DFT results

Ru-for-Co substitution at the fluorite CoSi2 Σ3 (112)[1-10] STGB, solute swapped for a Co atom 2.0 Å from the plane of the boundary, one per 1.04 nm² of boundary area; r²SCAN (remark: not checked against measurements); impurity segregation energy with respect to a substitutional lattice site in bulk CoSi2 (negative if bound) -0.41 eV